Task: estimate the DD-RSH-CAM result for SrBiCuS3 (space group Cmcm).
Answer: median photon energy hν for optical transitions 5.847 eV

Q: What does r2SCAN+rVV10 give for the neutral tellurium vacancy (site 2 of 4) in Ge$_3$Sb$_2$Se$_2$Te$_4$ (space group Cm) (33 atoms per supercell, pure elements as reference)?
A: The E$_{form}$ is 1.5 eV.

Q: What does MGGAC give for the (010) surface of lithium aluminum selenide LiAlSe2 (space group Pna2_1, #33) (film thickness 8.3 Å)?
A: The IP is 6.8 eV.

Task: estimate the r2SCAN meta-GGA result for oxygen-site nitrogen (next to 1 Hf and 2 Zr) in hafnium zirconium titanium oxide HfZr$_2$TiO$_8$ (space group C2/m) (1 out of 24).
Answer: calculated max. energy gap near E$_F$ 1.392 eV and calculated HOMO-LUMO gap 1.392 eV

Q: What does HSE06 hybrid DFT give for Zn substituting for Mg (site 1 of 5) in Mg12In3Bi (space group P4/mmm) (1 in 24) (remark: doubtful)?
A: The mean density of states in a window of roughly ±0.4 eV centred on E$_F$ is 0.329 states/eV per atom.

Task: estimate the evGW@r2SCAN result for the neutral selenium vacancy (next to 1 Cd and 3 Hg) in Cd$_3$Hg$_2$Se$_2$Te$_3$ (space group Cm) (simulation box of 30 atoms).
Answer: calculated max. energy gap near E$_F$ 1.396 eV and calculated HOMO-LUMO gap 1.396 eV

Q: What does HSEsol give for the (101) surface of Y5PdIn4 (space group P4/mmm) (13.8 Å film) (remark: doubtful: it includes the strain energy of another functional's geometry)?
A: The surface energy is 1.3 J/m^2.

Task: estimate the PBEsol+D3 result for oxygen-site nitrogen (next to 1 Cd, 2 Mg and 1 Sn) in magnesium cadmium tin oxide Mg$_3$CdSn$_2$O$_8$ (space group Imm2) (1 out of 16).
Answer: net spin magnetic moment per cell 1 μB and largest local spin magnetic moment μ$_{spin}$ 0.778 μB

Q: What does HISS give for the (010) face of cadmium zinc sulfide CdZnS$_2$ (space group Cm) (thickness t = 9.8 Å) (remark: doubtful: it includes the strain energy of another functional's geometry)?
A: The surface energy is 0.5 J/m^2.

Task: estimate the r2SCAN meta-GGA result for the (001) face of palladium silver oxide PdAgO$_2$ (space group P2/m) (thickness t = 8.4 Å).
Answer: workfunction 5.6 eV

Task: estimate the optB88-vdW result for the neutral silicon vacancy in TiSiC$_2$ (space group P$\bar{4}$m2) (32 atoms per supercell, pure elements as reference) (remark: doubtful: it includes the strain energy of another functional's geometry).
Answer: E$_{form}$ 7.3 eV

Task: estimate the HSE06 hybrid DFT result for Ag$_2$ClBr (space group Fmm2).
Answer: formation energy from the elements -0.6 eV per atom

Q: What does HSE06 hybrid DFT give for calcium-site sodium (site 1 of 2) in calcium aluminum silicide Ca$_2$Al$_3$Si$_4$ (space group P2$_1$) (1 out of 8)?
A: The energy of substitution is 1.1 eV.

Task: estimate the TPSSh result for aluminum-site hafnium in 3C-AlN (6.25% Hf doping) (remark: doubtful).
Answer: net spin magnetic moment per cell 0.000 μB and largest local spin magnetic moment μ$_{spin}$ 0.000 μB

Q: What does DFT (PBEsol) give for the (100) face of indium aluminum arsenide InAl$_2$As$_3$ (space group Pmn2$_1$) (thickness t = 6.2 Å)?
A: The IP is 5.3 eV.

Task: estimate the r2SCAN meta-GGA result for the vanadium gallium oxide VGaO$_3$ (space group P6$_3$/mmc).
Answer: volume per atom 10 Å3/atom

Task: estimate the vdW-DF-C09 result for the (001) surface of IrBi2 (space group C2/m) (17.5 Å film).
Answer: mean density of states in a window of roughly ±0.2 eV centred on E$_F$ 0.545 states/eV per atom

Task: estimate the rev-vdW-DF2 result for an intermetallic Mg$_2$HfZn$_3$(101) slab (space group P4/mmm) (thickness t = 12.0 Å).
Answer: workfunction 4.2 eV

Task: estimate the vdW-DF2 result for cobalt-site gallium (site 1 of 2) in Co$_3$Se$_4$O$_{10}$Cl$_2$ (space group C2/m) (1 out of 6).
Answer: calculated HOMO-LUMO gap 0.000 eV

Q: What does AM05 give for intermetallic La$_3$Zn$_2$Ga (space group P4/mmm)?
A: The mean density of states in a window of roughly ±0.4 eV centred on E$_F$ is 0.933 states/eV per atom.

Task: estimate the rev-vdW-DF2 result for SiBiTe$_3$ (space group P$\bar{3}$1m).
Answer: volume per atom 34 Å3/atom

Q: What does HSE06 hybrid DFT give for tellurium-site selenium (3-fold site) in indium telluride In$_2$Te$_3$ (space group Cm) (1 out of 21) (remark: doubtful: it includes the strain energy of another functional's geometry)?
A: The energy of substitution is -0.3 eV.

Task: estimate the r2SCAN meta-GGA result for intermetallic Ta$_2$Mo$_{13}$ (space group P$\bar{1}$).
Answer: mean density of states in a window of roughly ±0.4 eV centred on E$_F$ 0.518 states/eV per atom

Q: What does r2SCAN+rVV10 give for intermetallic RuCoAl (space group F$\bar{4}$3m)?
A: The mean density of states in a window of roughly ±0.4 eV centred on E$_F$ is 0.613 states/eV per atom, the near-E$_F$ spin polarization is -38.12 % and the largest local spin magnetic moment μ$_{spin}$ is 2.060 μB.